* CoFe₃Ce₂P₄ (C222): PBEsol (remark: doubtful: the cell and its end members may not have kept one structure) CeFe₂P₂–CeCo₂P₂ mixing energy (I4/mmm endmembers as reference) 6.282 meV atom⁻¹